Compound  Symmetry  System  Functional  Average DOS within approximately ±0.4 eV of the Fermi level [states/eV per atom]
HfIrGe  P6<sub>3</sub>mc, No. 186  neutral Hf vacancy (VHf), 36-atom supercell  HSE06  0.462
CaNb<sub>2</sub>Ir<sub>2</sub>  I4/mmm, No. 139  Mn at the Ir position (MnIr), site fraction 1/10  PBEsol  0.519
Sc<sub>2</sub>HfN<sub>2</sub>  R-3m, No. 166  Y at the Sc position (YSc), site fraction 1/14  r2SCAN+rVV10+SOC  0.526
Ti3Nb3Ge4  Amm2  neutral Ge vacancy (site 2 of 3), 40-atom cell  r2SCAN  0.493